{"compound": "Sn2CdMgAs4", "space_group": "I-4, tetragonal", "system": "Al on the Mg site (Al_{Mg})", "method": "r2SCAN+rVV10 with HSE06 band edges", "remark": "further charges may be stable", "ε(0/+1) − E_v [eV]": 0.83, "E_c − ε(0/+1) [eV]": 0.01}